## bond scission of adsorbed NH₂ that gives NH* and H* on ruthenium (101̄1)
r²SCAN+rVV10//rev-vdW-DF2 results
remark: the same calculation in rev-vdW-DF2 missed its lab check
intrinsic activation energy of the surface step, from the adsorbed reactant: 0.71 eV

## θ-aluminum oxide [C2/m], oxygen divacancy, energetically preferred configuration in each charge state
HSE06 results
remark: not checked against measurements
lowest diagonal component of the elastic dipole tensor in its principal axes, for charge state +2 and a Fermi level at the valence band edge (positive if it swells the crystal): -2.2 eV
P2 (principal elastic dipole components ordered P1 ≤ P2 ≤ P3, positive = expansive), q = +2, EF = E_VBM: 1.5 eV
P1 in the +2 charge state for EF = Ev (elastic dipole principal values ordered P1 ≥ P2 ≥ P3, positive for dilatation of the crystal): 7.6 eV

## Ta(NMe2)5 adsorbed on AlN(0001), with NH2 on three in four of the top Al atoms and NH3 on the rest, coverage 1.00 per nm², intact
HSE06-D3//r²SCAN+rVV10 results
remark: not checked against measurements; the slab has an unscreened polarization field
Ead (negative values indicate attraction to the surface): -0.88 eV

## the gas-phase ion-pair formation e⁻ + Ru(EtCp)(dmpd) → Ru(dmpd)⁺ + EtCp⁻ + e⁻, dmpd: 2,4-dimethylpentadienyl
PBE0-D3(BJ)//ωB97X-D3(BJ) results
remark: not checked against measurements
thermodynamic energy threshold E_thr at 0 K: 9.20 eV

## one F atom replacing one Al atom 4.0 Å under the Al-terminated (110) face of Al₃Ti
rev-vdW-DF2 results
signed vertical distance of F above the clean slab's top atoms: -3.62 angstrom
off-site relaxation distance of fluorine: 0.54 angstrom
nearest F–Ti separation: 2.09 angstrom
F Bader charge: -0.84 e
largest atomic displacement in the host lattice: 0.32 angstrom

## clean W(110), reaction HfCp(NMe2)3 → C11H22HfN3* + H* (by C-H scission; HfCp(NMe2)3 = (cyclopentadienyl)tris(dimethylamido)hafnium) at a full inhibitor layer of butyl(dimethylamino)dimethylsilane (bound by SiMe2(nBu)(NMe2) → SiC8H20N* + ½ H2; 2.0 per nm²), A = 1.48 nm², P = 10 Pa
transition-state theory on optB88-vdW//r²SCAN+rVV10 results
remark: not checked against measurements; with estimated vibrations
Arrhenius parameter Ea for the rate constant from the adsorbed state at 250 °C: 1.56 eV
common logarithm of the forward reaction rate coefficient (per second, from the adsorbed state) at 250 °C: -6.8
log10 of the reactive sticking coefficient at 250 °C: -15.2

## ZnO (zinc oxide), pair made of nitrogen substituting for oxygen and a zinc self-interstitial, charge +2, spin 1/2, about C1 symmetry, nucleus: Zn with 4 O at 1.92 to 2.26 Å, 1 N at 2.11 Å and 5 Zn at 2.48 to 2.65 Å, part of the defect, 2.11 Å from the atom with the most spin
HSE06 results
remark: the sign means little, as η is near 1
quadrupole coupling constant of ⁶⁷Zn: 16.4 MHz
asymmetry parameter of the electric-field-gradient (EFG) tensor: 0.92

## a free-standing (101) film of 5 cation layers cut from tetragonal (P42/nmc) ZrO2, indexed on a 3.6 × 3.6 × 5.2 Å cell, with 5 H2O taken up on each face per 45 Å² cell
r²SCAN+rVV10 results
remark: not checked against measurements
tensile (+) or compressive (−) surface stress along the cell's 7.19 Å axis: -1.16 N/m
transverse surface stress (90° to the 7.19 Å cell axis, tensile > 0): 1.04 N/m
surface shear stress magnitude along the 7.19 Å cell vector: 0.05 N/m

## CoSi (cobalt monosilicide) [P2₁3], isolated [110] wire in vacuum, 0.42 nm in diameter,, 8 atoms per unit cell, composition Co₄Si₄
PBEsol on rescaled r²SCAN geometries results
remark: partly reconstructed from the ideal cut
maximum atomic magnetic moment: 1.40 Bohr magnetons
min. on-site moment μ_min (negative if antiparallel to μ_max): -0.02 Bohr magnetons
net total of the atom-resolved magnetic moments (8-atom cell): 4.11 Bohr magnetons

## gas-phase dissociative electron attachment e⁻ + 1-C4H8 → CH3CH2CHCH⁻ + H, parent molecule: 1-butene
B2GP-PLYP-D3(BJ)//ωB97X-D3(BJ) results
remark: not checked against measurements
thermodynamic energy threshold E_thr at 0 K: 3.98 eV

## the reaction CCHCHCHCHCO* → CHCHCHCHC* + CO* on Rh(111)
harmonic transition-state theory on optB88-vdW//rev-vdW-DF2 results
remark: the same calculation in rev-vdW-DF2 missed its lab check on barriers
log10 of the forward rate constant in s⁻¹ at 200 °C: 6.0
log10 of the forward rate constant in s⁻¹ at 300 °C: 7.4
log10 of the forward rate constant in s⁻¹ at 400 °C: 8.4
base-10 logarithm of the per-site reverse rate constant in s⁻¹ at 300 °C and unit coverages: 0.0

## adsorbate-free monoclinic HfO₂(001) surface, ordered monolayer of the thiol C12H23F3S (R-SH → RS* + H*, R = 12,12,12-trifluorododecyl, H* on a surface anion), molecular coverage 3.79 nm⁻², 1 per periodic cell
r²SCAN+rVV10 on rev-vdW-DF2 geometries results
remark: not checked against measurements
grafting energy per molecule from the vapour onto the ungrafted surface (favourable when negative): -2.75 eV